DFT results

ThTiGe3 (P63/mmc)
functional: r²SCAN
r²SCAN work of adhesion W_ad with MgO(001): 0.44 J/m²
MgO(001) interface energy σ_int from r2SCAN DFT: 1.76 J/m²
r2SCAN wetting ratio W_a/W_c on MgO(001) substrates: 0.20